Calculated properties

## In3Ga3As4Sb2 (space group P3m1, trigonal)
HSE06 results
calculated E_gap: 0.0 eV

## VIrPd (space group P63/mmc, hexagonal), lattice parameters set to VIrCo values
r2SCAN results
mean nearest-neighbor separation: 2.425 Å
mean bond length between the Pd site and its 11 nearest neighbours: 2.568 Å

## Rb2AuCl (space group R-3m, rhombohedral)
PBEsol results
E_f: -1.0 eV atom⁻¹

## ordered W0.5Mo0.5Pt (space group Pmmm, orthorhombic)
r2SCAN results
atomic volume: 15 Å3/atom

## half-Heusler ScPdSb (space group F-43m, cubic), +1.5% isotropic strain within the (001) plane
PBEsol on HSE06 bands + SOC results
spherically averaged electron mobility μn (300 K): 116.4 cm²/Vs
μn (∥ strain plane, avg., 300 K): 159.1 cm²/Vs
electron mobility μe normal to the strain plane at 300 K: 30.90 cm²/Vs
directionally averaged hole mobility at 300 K: 803.3 cm²/Vs
average μh in the strain plane at 300 K: 843.9 cm²/Vs
out-of-plane hole mobility at 300 K (normal to the strain plane): 722.2 cm²/Vs

## BaCdB2O5 (space group C2, monoclinic), lattice parameters set to BaMgB2O5 values
HSE06 results
calculated E_gap: 4.7 eV

## Mg2CdO3 (space group Pmmm)
r2SCAN results
E_f: -2.3 eV atom⁻¹

## Cs3Au3P2 (space group R-3m)
HSE06 results
remark: without LO-TO splitting
highest optical phonon frequency at Γ: 303 cm-1